Calculated properties

The recoil ejection of Hf from the surface of initially bare amorphous HfO2 surface with O replaced by 2 Br (2.5 per nm²) (kick along the outward normal to the Hf atom, which has 3 Hf-O and 4 Hf-Br bonds to the surface and lies 1.62 Å below the highest atom, 1.19 nm² cell at 0 K, one trajectory after a recoil of 12.24 eV, the departing fragment being the kicked atoms with any ligands that hung on them, less any that have broken away) was studied in r²SCAN molecular dynamics (remark: may be off, as the trajectory didn't conserve energy well; a learned potential made the glass), where its elevation gain of the departing fragment at 335.92 fs equals 3.51 Å, its elevation gain of the departing fragment at 434.92 fs equals 4.00 Å, its elevation gain of the departing fragment at 710.91 fs equals 4.50 Å and its elevation gain of the departing fragment at 848.9 fs equals 5.01 Å. Within r²SCAN molecular dynamics, the recoil ejection of Zr from the surface of initially bare monoclinic ZrO2(-111), then modified (O replaced by 2 Cl: 3.0 per nm²) (kick along the outward normal to the Zr atom, which has 4 Zr-O and 2 Zr-Cl bonds to the surface and lies 2.35 Å below the highest atom, 1.33 nm² cell at 0 K, one trajectory after a recoil of 20.5 eV, the departing fragment being the kicked atoms with any ligands that hung on them, less any that have broken away) (remark: may be off, as the trajectory didn't conserve energy well) is found to have an elevation gain of the departing fragment at 8.25 fs of 0.53 Å, an elevation gain of the departing fragment at 17.34 fs of 1.07 Å, an elevation gain of the departing fragment at 25.81 fs of 1.51 Å, an elevation gain of the departing fragment at 37.09 fs of 2.02 Å, an elevation gain of the departing fragment at 51.83 fs of 2.56 Å and an elevation gain of the departing fragment at 69.99 fs of 3.03 Å. Within r²SCAN molecular dynamics, the recoil ejection of Al(NH3) from the surface of AlN(0001) with three of every four top Al atoms bonded to NH2 and the fourth to NH3 (kick along the outward normal to the group Al(NH3) as a whole, which has 3 Al-N bonds to the surface and whose Al lies 2.54 Å below the highest atom, 1.00 nm² cell at 0 K, one trajectory after a recoil of 23.66 eV, the departing fragment being the kicked atoms with any ligands that hung on them, less any that have broken away) is found to have an elevation gain of the departing fragment at 5.31 fs of 0.53 Å, an elevation gain of the departing fragment at 10.67 fs of 1.04 Å, an elevation gain of the departing fragment at 15.98 fs of 1.50 Å, an elevation gain of the departing fragment at 22.75 fs of 2.04 Å, an elevation gain of the departing fragment at 30.12 fs of 2.56 Å and an elevation gain of the departing fragment at 37.37 fs of 3.06 Å. Within r²SCAN molecular dynamics, the recoil ejection of Br from the surface of clean Al(110) surface after addition of 17.8 Br/nm² (kick along the outward normal to the Br atom, which has 1 Br-Al bond to the surface and is outermost, 0.90 nm² cell at 0 K, one trajectory after a recoil of 5.424 eV, the departing fragment being the kicked atoms with any ligands that hung on them, less any that have broken away) is found to have an elevation gain of the departing fragment at 168.86 fs of 3.57 Å, an elevation gain of the departing fragment at 200.03 fs of 4.00 Å, an elevation gain of the departing fragment at 261.52 fs of 4.54 Å and an elevation gain of the departing fragment at 292.68 fs of 5.03 Å. The recoil ejection of GaF from the surface of reconstructed a-InGaZnO4 surface with OH, where F has displaced OH at 6.9 per square nanometre (kick along the outward normal to the group GaF as a whole with ligands that it shared with its neighbours, which has 3 Ga-O, 1 Ga-F and 1 F-In bonds to the surface and whose Ga lies 1.70 Å below the highest atom, 1.16 nm² cell at 0 K, one trajectory after a recoil of 14.17 eV, the departing fragment being the kicked atoms with any ligands that hung on them, less any that have broken away) was studied in r²SCAN molecular dynamics (remark: a learned potential made the glass), where its elevation gain of the departing fragment at 9.58 fs equals 0.52 Å, its elevation gain of the departing fragment at 20.52 fs equals 1.04 Å, its elevation gain of the departing fragment at 32.73 fs equals 1.55 Å, its elevation gain of the departing fragment at 46.6 fs equals 2.07 Å, its elevation gain of the departing fragment at 61.71 fs equals 2.58 Å and its elevation gain of the departing fragment at 78.16 fs equals 3.08 Å.